First-principles data

Crystal & System & Method & Remark & Soft-mode fraction of the ionic dielectric constant along c \\
\hline
anatase TiO2 with 1 Y for Ti and 1 interstitial H in 8 formula units & lowest arrangement found, stress-free, space group P1, the ideal anatase cell's axes a ≤ b & DFT (LDA) & the same calculation in r2SCAN+rVV10 missed its lab check; the cell is polar, so this may be a frozen ferroelectric's response & 0.17 \\